Simulation summary

We ran rev-vdW-DF2 on Y2ScRh3Ni3In3 (space group Imm2) and found that its density of states within about 0.4 eV of the Fermi energy is 0.662 states/eV per atom.
We ran HSE06 on hexagonal TaMoC2 (space group No. 174) (in the TaNbC2 lattice) and found that its density of states within about 0.4 eV of the Fermi energy is 0.289 states/eV per atom.
When trigonal NiAgBi2 (space group No. 164) is calculated with HSE06, the density of states within about 0.4 eV of the Fermi energy is 0.316 states/eV per atom and the highest Γ-point phonon frequency of the simulation cell is 168.1 cm⁻¹.
We ran PBEsol on triclinic CoPt2Ni (space group No. 2) and found that its density of states within about 0.4 eV of the Fermi energy is 1.265 states/eV per atom, its spin polarization around the Fermi energy is -59.26 % and its highest spin magnetic moment among all atomic sites is 1.908 μ_B.